First-principles data

r2SCAN+rVV10 run on CuAlP2Se6 in No. 159 finished: net magnetic moment μ = 0.00 μB per atom
r2SCAN+U run on Li4MnCrO6 in C2 (remark: the magnetic order is undecided) finished: net magnetic moment μ = 0.00 μB per atom
r2SCAN+rVV10 run on K4Ru2OCl10 in I4/mmm finished: net magnetic moment μ = 0.00 μB per atom
r²SCAN run on CsNi2Se2 in No. 65 finished: net magnetic moment μ = 0.00 μB per atom